First-principles data

When a (101)-oriented surface of PdRh<sub>5</sub> (P4/mmm, tetragonal) (film 10.4 angstroms in thickness) is calculated with DFT-HSE06 (remark: doubtful: it includes the strain energy of another functional's geometry), the γ<sub>surf</sub> is 2.32 J m-2.

When the (010) surface of CuMnBiSe3 (P21/m) (7.9 Å film) is calculated with DFT-PBEsol (remark: not the ground state), the γ<sub>surf</sub> is 0.31 J m-2.

We ran BEEF-vdW on a (10-11)-oriented surface of In<sub>2</sub>Ni<sub>2</sub>Mg<sub>3</sub> (R-3m, rhombohedral) (film 11.5 angstroms in thickness) (remark: doubtful: it includes the strain energy of another functional's geometry) and found that its γ<sub>surf</sub> is 0.88 J m-2.

When a (11-20)-oriented surface of PtY<sub>2</sub>Te (R-3m, rhombohedral) (film 10.2 angstroms in thickness) is calculated with SevenNet-0 (machine-learned potential), the γ<sub>surf</sub> is 0.80 J m-2.

When a (11-20)-oriented surface of ordered Cd<sub>0.5</sub>Zn<sub>0.5</sub>S<sub>0.75</sub>Te<sub>0.25</sub> (R3m, rhombohedral) (film 10.1 angstroms in thickness) is calculated with WC (remark: doubtful: it includes the strain energy of another functional's geometry), the γ<sub>surf</sub> is 0.26 J m-2.

We ran DFT-r2SCAN on a (10-11)-oriented surface of In<sub>4</sub>CuPd<sub>2</sub> (R-3m, rhombohedral) (film 3.6 angstroms in thickness) and found that its γ<sub>surf</sub> is 0.76 J m-2.

When a (10-10)-oriented surface of Ga<sub>3</sub>RhSc<sub>3</sub>Si<sub>2</sub> (P-62m, hexagonal) (film 5.7 angstroms in thickness) is calculated with DFT-PBEsol, the γ<sub>surf</sub> is 1.55 J m-2.

When a (110)-oriented surface of α-lithia (film 4.9 angstroms in thickness) is calculated with DFT-PBEsol, the γ<sub>surf</sub> is 1.05 J m-2.

When a (010)-oriented surface of Sc<sub>3</sub>SbSe<sub>2</sub> (C2/c, monoclinic) (film 11.7 angstroms in thickness) is calculated with r2SCAN+SOC (remark: doubtful: it includes the strain energy of another functional's geometry), the γ<sub>surf</sub> is 0.89 J m-2.

When a (100)-oriented surface of AlB<sub>2</sub>As<sub>3</sub> (I-4m2, tetragonal) (film 7.1 angstroms in thickness) is calculated with DFT (LDA) (remark: doubtful: it includes the strain energy of another functional's geometry), the γ<sub>surf</sub> is 1.14 J m-2.

We ran DFT-r2SCAN on the (001) surface of Ru2Ir3Co2 (C2/m) (15.6 Å film) and found that its γ<sub>surf</sub> is 2.74 J m-2.

When a (010)-oriented surface of NiSiSe (Pca2<sub>1</sub>, orthorhombic) (film 11.4 angstroms in thickness) is calculated with DFT-r2SCAN, the γ<sub>surf</sub> is 0.61 J m-2.

When the (11-20) surface of InAl3N4 (R3m) (4.8 Å film) is calculated with HSEsol+SOC (remark: doubtful: it includes the strain energy of another functional's geometry), the γ<sub>surf</sub> is 2.12 J m-2.

When a (11-20)-oriented surface of TlY<sub>2</sub>RbS<sub>4</sub> (P-6m2, hexagonal) (film 4.0 angstroms in thickness) is calculated with DFT-PBEsol, the γ<sub>surf</sub> is 0.52 J m-2.

We ran DFT (LDA) on a (001)-oriented surface of TlCsTeSe<sub>2</sub> (C2/m, monoclinic) (film 9.0 angstroms in thickness) (remark: doubtful: it includes the strain energy of another functional's geometry) and found that its γ<sub>surf</sub> is 0.22 J m-2.

We ran DFT-r2SCAN on a (100)-oriented surface of GaPd<sub>2</sub>Mn (I4/mmm, tetragonal) (film 7.9 angstroms in thickness) and found that its γ<sub>surf</sub> is 1.47 J m-2.